Crystal & Space group & System & Theory & Remark & Result \\
\hline
HgGeSb2 & R3m & - & r2SCAN & - & D(E) averaged from about 0.4 eV below to about 0.4 eV above EF 0.321 states/eV per atom \\
Si5Ge2CSn2 & Imm2 & - & PBEsol & - & D(E) averaged from about 0.4 eV below to about 0.4 eV above EF 0.155 states/eV per atom \\
NaAlGe & P4/nmm, No. 129 & Hf(Na), 25% Hf & PBEsol & - & D(E) averaged from about 0.4 eV below to about 0.4 eV above EF 0.441 states/eV per atom \\
CSi3 & P2/m & - & PBEsol & - & D(E) averaged from about 0.4 eV below to about 0.4 eV above EF 0.161 states/eV per atom \\
W2B & I4/mcm, No. 140 & H(i)^0, 24-atom cell & vdW-DF-cx & - & D(E) averaged from about 0.4 eV below to about 0.4 eV above EF 0.515 states/eV per atom \\
CuZr2Sb3 & P-4m2, No. 115 & - & SCAN & - & D(E) averaged from about 0.4 eV below to about 0.4 eV above EF 0.563 states/eV per atom \\
EuGa4 & I4/mmm, No. 139 & - & r2SCAN & doubtful & D(E) averaged from about 0.4 eV below to about 0.4 eV above EF 0.499 states/eV per atom; spin polarization near the Fermi level 58.39 % \\
Li2ScTa & Pmm2, No. 25 & Zn(Li) (next to 6 Li, 4 Sc and 2 Ta), 25% Zn & r2SCAN & - & D(E) averaged from about 0.4 eV below to about 0.4 eV above EF 0.634 states/eV per atom \\